- amorphous Ga-Zn-O with Ga:Zn = 1:5, Zn atom (bonded to 5 O; to 4 O without the defect; 2.41 Å from the defect) at interstitial H (charge -1; as a hydroxyl; nearest metals Zn at 2.4 Å, Zn at 2.5 Å, Zn at 2.6 Å, Zn at 2.6 Å and Zn at 2.8 Å): r2SCAN (remark: not checked against measurements; a learned potential made the glass; it may ionize in a larger cell; metals trap two of the electrons, and in HSE06 such forms are almost never as stable as charge +1; includes a lasting rearrangement of the glass; without the cell's charged background, about 0.2 eV higher per unit of positive charge; with the core hole its sign may differ) initial-state Zn 1s binding-energy shift (relative to its element's mean in the defect-free film) -0.10 eV, initial-state Zn 1s binding-energy shift (relative to the same atom without the defect) 0.06 eV
- amorphous In-Ga-Zn oxide (In:Ga:Zn = 5:1:3), Zn atom (neighbours O at 1.96, 1.97 and 2.01 Å; H at 1.66 Å; nearest metal Zn at 2.75 Å; 1.66 Å from the defect) at an O vacancy holding one H (charge -1; as H on metal; the missing O was bonded to 2 In and 2 Zn; nearest metals Zn at 1.7 Å, Zn at 2.0 Å, In at 2.3 Å, In at 2.4 Å and Ga at 3.5 Å): r2SCAN (remark: not checked against measurements; a learned potential made the glass; it may ionize in a larger cell; metals trap two of the electrons, and in HSE06 such forms are almost never as stable as charge +1; without the cell's charged background, about 0.2 eV higher per unit of positive charge; with the core hole its sign may differ) initial-state Zn 1s binding-energy shift (relative to its element's mean in the defect-free film) 1.22 eV, initial-state Zn 1s binding-energy shift (relative to the same atom without the defect) 0.95 eV
- amorphous InGaZnO₄ generated with a cooling rate of 3 K/ps, Zn atom (bonded to 5 O and 1 H; to 4 O without the defect; 2.05 Å from the defect) at an O vacancy holding two H (charge 0; as two H on metals; the missing O was bonded to 2 In and 2 Zn; nearest metals In at 2.0 Å, Zn at 2.0 Å, Zn at 2.2 Å, In at 2.7 Å and Ga at 3.3 Å): r2SCAN (remark: not checked against measurements; a learned potential made the glass; with the core hole its sign may differ) initial-state Zn 1s binding-energy shift (relative to its element's mean in the defect-free film) 0.07 eV, initial-state Zn 1s binding-energy shift (relative to the same atom without the defect) 0.12 eV
- amorphous In-Zn-O with In:Zn = 1:1, Zn atom (with a share of the trapped electrons; neighbours O at 1.98, 1.98 and 2.12 Å; nearest metal Zn at 2.50 Å; 2.16 Å from the defect) at an O vacancy holding one H (charge -1; as H on metal; the missing O was bonded to 1 In and 3 Zn; nearest metals Zn at 2.2 Å, Zn at 2.2 Å, Zn at 2.2 Å, In at 2.3 Å and Zn at 2.7 Å): r2SCAN (remark: not checked against measurements; a learned potential made the glass; it may ionize in a larger cell; metals trap two of the electrons, and in HSE06 such forms are almost never as stable as charge +1; without the cell's charged background, about 0.2 eV higher per unit of positive charge; with the core hole its sign may differ) initial-state Zn 1s binding-energy shift (relative to its element's mean in the defect-free film) 0.90 eV, initial-state Zn 1s binding-energy shift (relative to the same atom without the defect) 0.67 eV
- amorphous Ga-Zn-O with Ga:Zn = 2:1, Zn atom (bonded to 4 O; 3.74 Å from the defect) at interstitial H (charge -1; as a hydroxyl; nearest metals Zn at 2.3 Å, Ga at 2.4 Å, Ga at 2.5 Å, Ga at 2.7 Å and Ga at 2.8 Å): r2SCAN (remark: not checked against measurements; a learned potential made the glass; metals trap two of the electrons; includes a lasting rearrangement of the glass; without the cell's charged background, about 0.2 eV higher per unit of positive charge; with the core hole its sign may differ) initial-state Zn 1s binding-energy shift (relative to its element's mean in the defect-free film) -0.06 eV, initial-state Zn 1s binding-energy shift (relative to the same atom without the defect) 0.10 eV
- In-Ga-Zn oxide (amorphous, 1:1:2 metal atomic ratio), Zn atom (bonded to 4 O; 3.91 Å from the defect) at an O vacancy (charge 0; the missing O was bonded to 1 In and 2 Zn; nearest metals Zn at 1.9 Å, Zn at 2.0 Å, Ga at 2.7 Å, In at 2.7 Å and Zn at 3.5 Å): r2SCAN (remark: not checked against measurements; a learned potential made the glass; with the core hole its sign may differ) initial-state Zn 1s binding-energy shift (relative to its element's mean in the defect-free film) 0.23 eV, initial-state Zn 1s binding-energy shift (relative to the same atom without the defect) 0.00 eV
- In-Ga-Zn oxide (amorphous, 3:1:1 metal atomic ratio), Zn atom (neighbours O at 1.99, 2.01 and 2.04 Å; H at 1.63 Å; nearest metal Zn at 3.16 Å; 1.63 Å from the defect) at interstitial H (charge -1; as H on metal; nearest metals Zn at 1.6 Å, In at 2.3 Å, In at 2.6 Å, Zn at 3.7 Å and Ga at 3.7 Å): r2SCAN (remark: not checked against measurements; a learned potential made the glass; usually not the lowest form at this charge; includes a lasting rearrangement of the glass; without the cell's charged background, about 0.2 eV higher per unit of positive charge; with the core hole its sign may differ) initial-state Zn 1s binding-energy shift (relative to its element's mean in the defect-free film) 0.30 eV, initial-state Zn 1s binding-energy shift (relative to the same atom without the defect) 0.32 eV
- amorphous In-Ga-Zn oxide (In:Ga:Zn = 2:1:2), Zn atom (bonded to 4 O; 3.23 Å from the defect) at an O vacancy (charge +2; the missing O was bonded to 2 In and 1 Zn; nearest metals In at 2.3 Å, Zn at 2.6 Å, Zn at 2.8 Å, In at 2.9 Å and Zn at 3.2 Å): r2SCAN (remark: not checked against measurements; a learned potential made the glass; without the cell's charged background, about 0.2 eV higher per unit of positive charge; with the core hole its sign may differ) initial-state Zn 1s binding-energy shift (relative to its element's mean in the defect-free film) 0.41 eV, initial-state Zn 1s binding-energy shift (relative to the same atom without the defect) 0.26 eV
- amorphous Ga-Zn-O with Ga:Zn = 1:2, Zn atom (bonded to 4 O; 3.68 Å from the defect) at an O vacancy holding one H (charge -1; as H on metal; the missing O was bonded to 1 Ga and 2 Zn; nearest metals Zn at 1.3 Å, Zn at 2.0 Å, Ga at 2.7 Å, Ga at 3.2 Å and Ga at 3.4 Å): r2SCAN (remark: not checked against measurements; a learned potential made the glass; metals trap two of the electrons, and in HSE06 such forms are almost never as stable as charge +1; without the cell's charged background, about 0.2 eV higher per unit of positive charge; with the core hole its sign may differ) initial-state Zn 1s binding-energy shift (relative to its element's mean in the defect-free film) -0.23 eV, initial-state Zn 1s binding-energy shift (relative to the same atom without the defect) -0.01 eV
- In-Ga-Zn oxide (amorphous, 2:1:3 metal atomic ratio), Zn atom (bonded to 4 O; 3.81 Å from the defect) at an O vacancy holding one H (charge -1; as H on metal; the missing O was bonded to 1 In and 2 Zn; nearest metals Zn at 1.2 Å, In at 1.8 Å, Zn at 2.0 Å, Zn at 3.2 Å and Zn at 3.3 Å): r2SCAN (remark: not checked against measurements; a learned potential made the glass; it may ionize in a larger cell; metals trap two of the electrons, and in HSE06 such forms are almost never as stable as charge +1; without the cell's charged background, about 0.2 eV higher per unit of positive charge; with the core hole its sign may differ) initial-state Zn 1s binding-energy shift (relative to its element's mean in the defect-free film) -0.41 eV, initial-state Zn 1s binding-energy shift (relative to the same atom without the defect) 0.00 eV
- amorphous In-Zn-O with In:Zn = 1:2, Zn atom (bonded to 4 O; 2.63 Å from the defect) at interstitial H (charge +1; as a hydroxyl; nearest metals Zn at 2.5 Å, Zn at 2.6 Å, Zn at 2.6 Å, Zn at 2.7 Å and Zn at 2.9 Å): r2SCAN (remark: not checked against measurements; a learned potential made the glass; without the cell's charged background, about 0.2 eV higher per unit of positive charge; with the core hole its sign may differ) initial-state Zn 1s binding-energy shift (relative to its element's mean in the defect-free film) 0.19 eV, initial-state Zn 1s binding-energy shift (relative to the same atom without the defect) 0.17 eV
- In-Ga-Zn oxide (amorphous, 1:3:6 metal atomic ratio), Zn atom (bonded to 4 O; 2.75 Å from the defect) at an O vacancy (charge +2; the missing O was bonded to 1 Ga and 3 Zn; nearest metals Ga at 2.0 Å, Zn at 2.1 Å, Zn at 2.7 Å, Zn at 2.8 Å and Ga at 3.4 Å): r2SCAN (remark: not checked against measurements; a learned potential made the glass; without the cell's charged background, about 0.2 eV higher per unit of positive charge; with the core hole its sign may differ) initial-state Zn 1s binding-energy shift (relative to its element's mean in the defect-free film) 0.26 eV, initial-state Zn 1s binding-energy shift (relative to the same atom without the defect) 0.27 eV
- In-Ga-Zn oxide (amorphous, 1:4:1 metal atomic ratio), Zn atom (bonded to 4 O; 2.41 Å from the defect) at interstitial H (charge -1; as a hydroxyl; nearest metals Ga at 2.4 Å, Zn at 2.4 Å, Ga at 2.5 Å, Ga at 2.5 Å and In at 2.8 Å): r2SCAN (remark: not checked against measurements; a learned potential made the glass; metals trap two of the electrons, and in HSE06 such forms are almost never as stable as charge +1; without the cell's charged background, about 0.2 eV higher per unit of positive charge; with the core hole its sign may differ) initial-state Zn 1s binding-energy shift (relative to its element's mean in the defect-free film) -0.28 eV, initial-state Zn 1s binding-energy shift (relative to the same atom without the defect) -0.17 eV
- In-Ga-Zn oxide (amorphous, 1:3:2 metal atomic ratio), Zn atom (bonded to 4 O; 3.67 Å from the defect) at an O vacancy (charge +2; the missing O was bonded to 2 Ga and 1 Zn; nearest metals Ga at 1.9 Å, Zn at 2.6 Å, Ga at 2.6 Å, Ga at 3.3 Å and Zn at 3.4 Å): r2SCAN (remark: not checked against measurements; a learned potential made the glass; without the cell's charged background, about 0.2 eV higher per unit of positive charge; with the core hole its sign may differ) initial-state Zn 1s binding-energy shift (relative to its element's mean in the defect-free film) 0.01 eV, initial-state Zn 1s binding-energy shift (relative to the same atom without the defect) -0.17 eV
- amorphous In-Zn-O with In:Zn = 2:1, Zn atom (bonded to 4 O; 3.51 Å from the defect) at an O vacancy holding one H (charge -1; as H on metal; the missing O was bonded to 3 In; nearest metals In at 1.7 Å, In at 1.9 Å, In at 2.2 Å, In at 3.3 Å and In at 3.7 Å): r2SCAN (remark: not checked against measurements; a learned potential made the glass; it may ionize in a larger cell; metals trap two of the electrons, and in HSE06 such forms are almost never as stable as charge +1; without the cell's charged background, about 0.2 eV higher per unit of positive charge; with the core hole its sign may differ) initial-state Zn 1s binding-energy shift (relative to its element's mean in the defect-free film) 0.33 eV, initial-state Zn 1s binding-energy shift (relative to the same atom without the defect) 0.05 eV
- amorphous In-Zn-O with In:Zn = 1:5, Zn atom (neighbours O at 1.86, 1.87 and 1.92 Å; nearest metal Zn at 2.75 Å; 2.21 Å from the defect) at an O vacancy (charge +2; the missing O was bonded to 4 Zn; nearest metals Zn at 2.2 Å, Zn at 2.2 Å, Zn at 2.3 Å, Zn at 2.6 Å and In at 2.9 Å): r2SCAN (remark: not checked against measurements; a learned potential made the glass; without the cell's charged background, about 0.2 eV higher per unit of positive charge; with the core hole its sign may differ) initial-state Zn 1s binding-energy shift (relative to its element's mean in the defect-free film) 0.91 eV, initial-state Zn 1s binding-energy shift (relative to the same atom without the defect) 1.11 eV
- amorphous In-Zn oxide (In:Zn = 1:3), Zn atom (bonded to 4 O; 3.60 Å from the defect) at an O vacancy (charge 0; the missing O was bonded to 4 Zn; nearest metals Zn at 1.2 Å, Zn at 1.5 Å, Zn at 2.6 Å, Zn at 3.0 Å and Zn at 3.0 Å): r2SCAN (remark: not checked against measurements; a learned potential made the glass; it may ionize in a larger cell; includes a lasting rearrangement of the glass; with the core hole its sign may differ) initial-state Zn 1s binding-energy shift (relative to its element's mean in the defect-free film) -0.09 eV, initial-state Zn 1s binding-energy shift (relative to the same atom without the defect) 0.11 eV
- In-Ga-Zn oxide (amorphous, 3:2:1 metal atomic ratio), Zn atom (neighbours O at 1.92, 1.95, 2.03, 2.05 and 2.37 Å; nearest metal Ga at 2.88 Å), pristine structure from quench run 8: r2SCAN (remark: not checked against measurements; a learned potential made the glass) initial-state Zn 1s binding-energy shift (relative to its element's mean in the defect-free film) -0.16 eV